Computed values

crystal  symmetry  case  method  magnetic ions' share of the states at the poorer edge of the gap by DMFT, taken as 0 if there is no gap or a wide band sets it [%]
NbCoPd4  Amm2  double counting: fixed, bands: r2scan, kelvin: 600  r2SCAN+DMFT at 600 K with a fixed double counting  0.00